Simulation summary

At the r2SCAN+U level, tetragonal Ag2BiNi2V2O8(AsO4) in I41/acd (temperature: 150) (remark: without scattering by spins) shows a lattice thermal conductivity along the most conductive direction at 150 K (BTE, r2SCAN+U) of 1.35 W/(m K), a κ_l,avg (150 K, isotopically pure, BTE, r²SCAN+U) of 1.30 W/(m K), a lattice thermal conductivity along the a axis at 150 K from the Boltzmann transport equation with r2SCAN+U of 1.35 W/(m K), a κ_lat,b (150 K, BTE, r²SCAN+U) of 1.35 W/(m K) and a phonon thermal conductivity in the c direction at 150 K from the BTE with r2SCAN+U force constants of 1.20 W/(m K).